Calculations on the ordered Mg0.25Zn0.75O(100) surface [I4/mmm] (film 6.4 angstroms in thickness) with r²SCAN yield an E_surf of 0.91 J/m2. Calculations on Va_W^{0} in Ca2 N4 Sr1 W1 [Pmn2_1] (32-atom cell, μi = μi(pure element)) with TPSS (remark: doubtful: it includes the strain energy of another functional's geometry) yield an E_f of 7.63 eV. With PET-MAD-S 1.6 (machine-learned potential), we obtain for Pt1 Si2 Zr2 [Immm] a mean atomic volume of 16.9 Å3/atom. With r²SCAN, we obtain for ordered SrMg1.5Cd0.5SbBi [Cm] a directional harmonic mean hole mass ⟨1/mh*⟩⁻¹ of 0.195 m_0 and a mixing enthalpy with respect to P3m1 SrMg2SbBi and P3m1 SrCd2SbBi of -1.886 meV atom⁻¹. Calculations on Ta2SbO7F [Cmmm] with SevenNet-0+D3(BJ) (machine-learned potential) yield an incompressibility of 216 GPa. Calculations on F6 Fe1 Mg1 Sn1 [C2] with GGA-PBEsol yield a formation energy from the elements of -2.49 eV per atom. Calculations on the Ca4 In3(10-10) surface [R-3] (film 8.3 angstroms in thickness) with LDA yield a near-Fermi-level density of states (DOS, window half-width ≈ 0.2 eV) of 0.705 states/eV per atom. Calculations on Cu_Te^{0} (6-fold site) in Ca1 Cu1 La1 Te3 [Cmcm] (36-atom simulation cell) with r²SCAN yield a maximum host-atom displacement of 0.222 Å. With mBEEF, we obtain for a slab model of the (001) surface of Al1 Bi1 O3 (thickness ≈ 10 Å, indices referred to the ordered cell, Y substituted for the outermost Bi) an ionization energy of 6.07 eV. With HSE, we obtain for Cu3 Si1 [Pm-3m] a calculated band gap Eg of 0.00 eV. Calculations on Va_Cl^{0} (3-fold site) in Ag1 Cl6 Na1 [P-1] (32-atom simulation cell) with LDA yield a total spin magnetic moment of the cell of 1 Bohr magnetons and a maximum spin magnetic moment on a single atom of 0.292 Bohr magnetons. With r²SCAN+rVV10, we obtain for Bi2 Ga1 Sb1 Te6 [Pm] an average layer-to-layer distance of 10.36 Å. Calculations on Sc2Ag3Ga2 [Cmmm] with HLE17 yield a near-Fermi-level density of states (DOS, window half-width ≈ 0.2 eV) of 0.615 states/eV per atom. Calculations on neutral vanadium on the Mo site (next to 8 Mo) in Mo8 V1 [I4/mmm] (27-atom simulation cell) with HSE yield a near-Fermi-level density of states (DOS, window half-width ≈ 0.4 eV) of 0.445 states/eV per atom. In experiments on undoped Cu2 S3 Si1 (phase not stated), the band gap is 2.56 eV. With HSE, we obtain for Te_S (site 3 of 3) in Cu2 S3 Si1 [Fdd2] (on 1 of 12 sublattice sites) a calculated largest eigenvalue gap in the neighborhood of the Fermi level of 2.179 eV and a calculated E_LUMO − E_HOMO of 2.179 eV. With HSE, we obtain for Va_Au^{0} (site 2 of 2) in Au3 Ba2 Cu1 [Fmmm] (36-atom cell, μi = μi(pure element)) (remark: doubtful: it includes the strain energy of another functional's geometry) an E_f of 1.17 eV. Calculations on N1 Sn1 Zr3 [Cmcm] with r²SCAN yield a formation energy from the elements of -1.15 eV per atom. Calculations on Ga3 Pd1 Sc4 [Pmm2] with r²SCAN+SOC yield a near-Fermi-level density of states (DOS, window half-width ≈ 0.4 eV) of 0.693 states/eV per atom. With GGA-PBEsol, we obtain for Co5 Ru4 [I4/mmm] a near-Fermi-level density of states (DOS, window half-width ≈ 0.4 eV) of 1.388 states/eV per atom, a spin polarization around the Fermi energy of -2.79 % and a maximum spin magnetic moment on a single atom of 0.379 Bohr magnetons. Calculations on Va_As^{0} in As1 Cu1 Na1 Rb1 [P2_1/m] (32-atom cell, μi = μi(pure element)) with r²SCAN yield an E_f of 3.73 eV. With r²SCAN, we obtain for a freestanding sheet of Mo3 S10 Ta1 W1 [Cm] (1 ML) (remark: doubtful: it includes the strain energy of another functional's geometry) a formation energy from the elements of -1.01 eV per atom. Calculations on a neutral O vacancy (site 4 of 4) in TeSO4 [Cc] (24-atom cell) with HSE yield a calculated largest eigenvalue gap in the neighborhood of the Fermi level of 3.179 eV and a calculated E_LUMO − E_HOMO of 3.179 eV. Calculations on a neutral Ti-on-Ag antisite in Ti3Ag2 [I4/mmm] (25-atom cell, Ag-rich) with LDA (remark: doubtful: it includes the strain energy of another functional's geometry) yield an E_f of 0.74 eV. Calculations on C1 S2 Sc4 Se1 [I4/mmm] with r²SCAN yield a mean atomic volume of 17.3 Å3/atom.